Formula  Space group  System  Theory  Remark  Result
L10 CoPt(1 1 0) surface  P4/mmm, No. 123  film 5.6 angstroms in thickness  PBE  -  N(E) within ~0.2 eV of EF 1.643 states/eV per atom; highest spin moment of any atom 2.094 Bohr magnetons
BiInAsSb(11-20) surface  R3m, No. 160  film 6.2 angstroms in thickness  LDA  doubtful  N(E) within ~0.2 eV of EF 0.517 states/eV per atom
PtPdGeSi  Pmc2_1, No. 26  -  PBE  -  N(E) within ~0.2 eV of EF 0.282 states/eV per atom
Hf2TiN3(0 0 1) surface  Immm, No. 71  film 4.7 angstroms in thickness  PBEsol  -  N(E) within ~0.2 eV of EF 0.723 states/eV per atom